When R-3 CaPtF6(01-12) on Pna21 MgGeN2(010) is calculated with r2SCAN+rVV10 with HSE06 band edges, the VBO (CaPtF6 − MgGeN2) is -1.98 eV and the CBO (CaPtF6 − MgGeN2) is -1.50 eV.
We ran r2SCAN+rVV10 with HSE06 band edges on the tetragonal Sm2O2Te(101)/zircon-type ZrSiO4(100) interface (remark: 4f levels left out) and found that its VBO (Sm2O2Te − ZrSiO4) is 3.18 eV and its CBO (Sm2O2Te − ZrSiO4) is -1.29 eV.
When R-3m RbPrSe2(10-14) on I4/mmm Ca4As2O(001) is calculated with r2SCAN+rVV10 with HSE06 band edges (remark: 4f levels left out), the VBO (RbPrSe2 − Ca4As2O) is -0.92 eV and the CBO (RbPrSe2 − Ca4As2O) is -0.27 eV.
We ran r2SCAN+rVV10 with HSE06 band edges on F-43m TiPtSn(110) on R-3m RbHoSe2(10-14) (remark: 4f levels left out) and found that its VBO (TiPtSn − RbHoSe2) is 1.34 eV and its CBO (TiPtSn − RbHoSe2) is -0.02 eV.
We ran r2SCAN+rVV10 with HSE06 band edges on the monoclinic As2Se3(010)/hexagonal InN(11-20) interface and found that its VBO (As2Se3 − InN) is 0.94 eV and its CBO (As2Se3 − InN) is 2.22 eV.
We ran r2SCAN+rVV10 with HSE06 band edges on the trigonal La2O2S(0001)/tetragonal Ba4As2O(001) interface and found that its VBO (La2O2S − Ba4As2O) is -2.33 eV and its CBO (La2O2S − Ba4As2O) is 0.62 eV.
We ran r2SCAN+rVV10 with dielectric-dependent hybrid r2SCAN band edges on the tetragonal CuGaTe2(110)/zinc-blende ZnTe(110) interface and found that its VBO (CuGaTe2 − ZnTe) is 0.62 eV.
When the trigonal SrMg2N2(0001)/rhombohedral B6As(0001) interface is calculated with r2SCAN+rVV10 with HSE06 band edges, the VBO (SrMg2N2 − B6As) is 0.50 eV and the CBO (SrMg2N2 − B6As) is 0.05 eV.
We ran r2SCAN+rVV10 with dielectric-dependent hybrid r2SCAN band edges on the chalcopyrite MgGeAs2(001)/cubic CdS(100) interface (remark: not checked against measurements) and found that its VBO (MgGeAs2 − CdS) is 1.18 eV and its CBO (MgGeAs2 − CdS) is 0.26 eV.
We ran r2SCAN+rVV10 with HSE06 band edges on the hexagonal SrP(10-10)/X1-La2SiO5(10-1) interface and found that its VBO (SrP − La2SiO5) is 3.40 eV and its CBO (SrP − La2SiO5) is -1.71 eV.
When the c-BN(110)/hexagonal LiO(10-12) interface is calculated with r2SCAN+rVV10 with HSE06 band edges, the VBO (BN − LiO) is -0.39 eV and the CBO (BN − LiO) is 1.05 eV.
When Pn-3m SiC2N4(110) on F-43m GaN(110) is calculated with r2SCAN+rVV10 with HSE06 band edges, the VBO (SiC2N4 − GaN) is -1.57 eV and the CBO (SiC2N4 − GaN) is 0.99 eV.